Simulation summary

At the PBE level, Ca4Ag2PbBi (space group R-3m) (remark: doubtful) shows a N(E) within ~0.4 eV of EF of 0.316 states/eV per atom.
In experiments on BeSe (F-43m), the band gap is 4.0 eV. At the PBEsol+D3 level, zinc-blende BeSe (space group F-43m) shows a calculated band-gap energy of 3.70 eV.
According to PBE+D3, a neutral As-on-N antisite defect in Al3N2As (space group Imm2, no. 44) (30-atom supercell, referenced to the pure elements) (remark: doubtful: it includes the strain energy of another functional's geometry) has a ΔEf of 2.97 eV.
At the RPBE+D3 level, In2SeS (space group R3m) (remark: doubtful: it includes the strain energy of another functional's geometry) shows an enthalpy of formation of -0.59 eV atom⁻¹.